formula  case  method  remark  defect transition energy (+1/0) measured upward from the top of the β-Ga₂O₃ valence band [eV]
H_i near the amorphous-SiO₂/β-Ga₂O₃(2̄01) heterointerface  depth of 1.6 Å in amorphous SiO₂ from interface 2, 1 O neighbor(s) in charge state +1, 1 Ga neighbor(s) in charge state -1  TASK  one site in one model; one charge is only metastable; the H stays a proton, with its electrons on the stack's own atoms; not converged with the cell's size; its depth differs with its charge; the same calculation in HSE06 missed its lab check  5.89